Within AM05, NbWO5 (Pm) (pressure: 12 GPa) is found to have a density of electronic states g(E) within roughly 0.2 eV on either side of the Fermi level of 0.292 states/eV per atom.